Relaxed structures from a DFT study of a free-standing 1.05 nm thick (100) film of OsAl (Pm-3m); 7 atomic layers, both faces Al-terminated

They can include metastable forms, forms that only their symmetry keeps from distorting, and reference structures, such as a clean host or a free molecule. Many lattices were held, and may come from another functional.

A film (4 Al and 3 Os atoms), relaxed in PBEsol:
7
Lattice="2.9976 0 0 0 2.9976 0 0 0 24" pbc="T T F"
Al 0 0 7.68
Os 1.499 1.499 8.962
Al 0 0 10.516
Os 1.499 1.499 12
Al 0 0 13.484
Os 1.499 1.499 15.038
Al 0 0 16.32

A film (4 Al and 3 Os atoms), relaxed in r2SCAN:
7
Lattice="2.9976 0 0 0 2.9976 0 0 0 24" pbc="T T F"
Al 0 0 7.691
Os 1.499 1.499 8.952
Al 0 0 10.511
Os 1.499 1.499 12
Al 0 0 13.489
Os 1.499 1.499 15.048
Al 0 0 16.309
